First-principles data

Crystal & Symmetry & Functional & Atomic volume [Å³/atom] \\
\hline
Cd$_2$Zn$_3$I$_8$ & P2$_1$/m, monoclinic & r²SCANh & 39.1 \\
ZnSiN2 & Pca21 & r2SCAN & 10.2 \\
LaSc(BO$_3$)$_2$ & R$\bar{3}$, rhombohedral & HSE06 & 11.8 \\
Ho$_2$ScNi$_2$ & R$\bar{3}$, rhombohedral & r2SCAN & 20.4 \\
Rb3CuSi4 & Pmmn & r2SCAN & 30.8 \\
LiScTiO$_4$ & P4$_1$22, tetragonal & r2SCAN & 11.0 \\
Ti$_3$BN & Cmcm, orthorhombic & PBEsol & 11.3 \\
BiPtI & P4/nmm, tetragonal & r²SCAN+rVV10 & 28.3 \\